Simulation summary

compound & functional & structural energy difference relative to the Cc form [meV/atom] \\
\hline
β-quartz silica & GGA-PBEsol & 6.93 \\